harmonic transition-state theory on RPBE//rev-vdW-DF2 run on the reaction Ru(acac)2* + O* → Ru(CH3C(O)CHC(CH2)O)(acac)* + OH* on Ru(0001), acac: acetylacetonate finished: log10 of the forward rate coefficient in s⁻¹ per surface site at 200 °C, for unit coverages of the reactants = 4.8, log10 of the forward rate coefficient in s⁻¹ per surface site at 300 °C, for unit coverages of the reactants = 6.5, log10 of the forward rate coefficient in s⁻¹ per surface site at 400 °C, for unit coverages of the reactants = 7.7, log10 of the reverse reaction rate per site in s⁻¹ at unit coverages and 300 °C = 6.5
harmonic transition-state theory on optB88-vdW//rev-vdW-DF2 run on the reaction CH3* → CH2* + H* on Pt(111) (remark: the same calculation in rev-vdW-DF2 missed its lab check on barriers) finished: log₁₀ of the forward rate constant kf (s⁻¹) at 200 °C = 4.2, log₁₀ of the forward rate constant kf (s⁻¹) at 300 °C = 5.6, log₁₀ of the forward rate constant kf (s⁻¹) at 400 °C = 6.5, log10 of the reverse reaction rate per site in s⁻¹ at unit coverages and 300 °C = 7.4
harmonic transition-state theory on rev-vdW-DF2 run on the reaction Rh(cod)* + O* → Rh(cyclo[CH2CH2CHCHCH2CHCHCH])* + OH* on Rh(111), cod: 1,5-cyclooctadiene (remark: this method missed its lab check on barriers) finished: log10 of the forward rate coefficient in s⁻¹ per surface site at 200 °C, for unit coverages of the reactants = 0.7, log10 of the forward rate coefficient in s⁻¹ per surface site at 300 °C, for unit coverages of the reactants = 2.9, log10 of the forward rate coefficient in s⁻¹ per surface site at 400 °C, for unit coverages of the reactants = 4.4, log10 of the reverse reaction rate per site in s⁻¹ at unit coverages and 300 °C = 5.9
harmonic transition-state theory on RPBE//rev-vdW-DF2 run on CHCHCHC(ads) → CCHCHC(ads) + H(ads) on the W(110) surface finished: log₁₀ of the forward rate constant kf (s⁻¹) at 200 °C = 7.0, log₁₀ of the forward rate constant kf (s⁻¹) at 300 °C = 8.1, log₁₀ of the forward rate constant kf (s⁻¹) at 400 °C = 8.9, log10 of the reverse reaction rate per site in s⁻¹ at unit coverages and 300 °C = 4.1
harmonic transition-state theory on optB88-vdW//rev-vdW-DF2 run on decomposition of adsorbed AlH(CH3)I to adsorbed AlHI and adsorbed CH3 on Al/Sc-terminated Al3Sc(111) (remark: the same calculation in rev-vdW-DF2 missed its lab check on barriers) finished: log₁₀ of the forward rate constant kf (s⁻¹) at 200 °C = 3.6, log₁₀ of the forward rate constant kf (s⁻¹) at 300 °C = 5.1, log₁₀ of the forward rate constant kf (s⁻¹) at 400 °C = 6.2, log10 of the reverse reaction rate per site in s⁻¹ at unit coverages and 300 °C = 7.7, log10 of the probability of reaction per surface impingement from the gas at 300 °C = 0.0
harmonic transition-state theory on RPBE//rev-vdW-DF2 run on elementary step *Al(N(CH3)2)3Cl → *Al(N(CH3)2)3 + *Cl over the Al-terminated Al3Ti (110) facet finished: log₁₀ of the forward rate constant kf (s⁻¹) at 200 °C = 8.1, log₁₀ of the forward rate constant kf (s⁻¹) at 300 °C = 9.2, log₁₀ of the forward rate constant kf (s⁻¹) at 400 °C = 9.9, log10 of the reverse reaction rate per site in s⁻¹ at unit coverages and 300 °C = 4.3
harmonic transition-state theory on RPBE//rev-vdW-DF2 run on the reaction Hf(N(CH3)2)2(NH2)* → Hf(HN(CH3)2)(N(CH3)2)(NH)* on Hf/N-terminated HfN(100) (remark: the program warned about an electronic state) finished: log₁₀ of the forward rate constant kf (s⁻¹) at 200 °C = 9.2, log₁₀ of the forward rate constant kf (s⁻¹) at 300 °C = 10.1, log₁₀ of the forward rate constant kf (s⁻¹) at 400 °C = 10.8, log10(k_rev/s⁻¹) at 300 °C = 8.4
harmonic transition-state theory on r2SCAN+rVV10//rev-vdW-DF2 run on formation of surface-bound Al(acac) and one Cl adatom from Al(acac)Cl adsorbed on the Al/Rh-terminated (110) facet of RhAl, acac: acetylacetonate (remark: the same calculation in rev-vdW-DF2 missed its lab check on barriers) finished: log₁₀ of the forward rate constant kf (s⁻¹) at 200 °C = 9.1, log₁₀ of the forward rate constant kf (s⁻¹) at 300 °C = 10.2, log₁₀ of the forward rate constant kf (s⁻¹) at 400 °C = 11.0, log10 of the reverse reaction rate per site in s⁻¹ at unit coverages and 300 °C = 10.0
harmonic transition-state theory on rev-vdW-DF2 run on reaction TiCpCl2* + AlH3Cl* → TiHCpCl2* + AlH2Cl* on Al-terminated γ-TiAl(110) (remark: this method missed its lab check on barriers; a bond is so stretched that an adsorbate may be little more than its pieces; the barrier may be far too high, as the path may not begin at the reactant's lowest pose; further bonds break past the saddle) finished: log10 of the forward rate coefficient in s⁻¹ per surface site at 200 °C, for unit coverages of the reactants = 9.0, log10 of the forward rate coefficient in s⁻¹ per surface site at 300 °C, for unit coverages of the reactants = 9.7, log10 of the forward rate coefficient in s⁻¹ per surface site at 400 °C, for unit coverages of the reactants = 10.1, log10 of the reverse reaction rate per site in s⁻¹ at unit coverages and 300 °C = 9.3
harmonic transition-state theory on optB88-vdW//rev-vdW-DF2 run on CC(O)C(O)O* → CCO* + CO2* on Cu(111) (remark: the same calculation in rev-vdW-DF2 missed its lab check on barriers) finished: log₁₀ of the forward rate constant kf (s⁻¹) at 200 °C = 12.7, log₁₀ of the forward rate constant kf (s⁻¹) at 300 °C = 12.8, log₁₀ of the forward rate constant kf (s⁻¹) at 400 °C = 12.9, log10 of the reverse reaction rate per site in s⁻¹ at unit coverages and 300 °C = -4.1
harmonic transition-state theory on r2SCAN+rVV10//rev-vdW-DF2 run on SiF2CH3* ⟶ SiFCH3* + F* at the Si-terminated (011) facet of RhSi (MnP structure type, lattice constants b < a < c) (remark: the same calculation in rev-vdW-DF2 missed its lab check on barriers; the saddle has no imaginary mode on a rigid slab) finished: log₁₀ of the forward rate constant kf (s⁻¹) at 200 °C = 11.6, log₁₀ of the forward rate constant kf (s⁻¹) at 300 °C = 11.7, log₁₀ of the forward rate constant kf (s⁻¹) at 400 °C = 11.7, log10 of the reverse reaction rate per site in s⁻¹ at unit coverages and 300 °C = 7.8
harmonic transition-state theory on r2SCAN+rVV10//rev-vdW-DF2 run on decomposition of adsorbed CCHCHCCHC to adsorbed CHCCHCHC and adsorbed atomic carbon on the Ir(111) surface (remark: the same calculation in rev-vdW-DF2 missed its lab check on barriers) finished: log₁₀ of the forward rate constant kf (s⁻¹) at 200 °C = -0.5, log₁₀ of the forward rate constant kf (s⁻¹) at 300 °C = 1.9, log₁₀ of the forward rate constant kf (s⁻¹) at 400 °C = 3.6, log10 of the reverse reaction rate per site in s⁻¹ at unit coverages and 300 °C = 2.3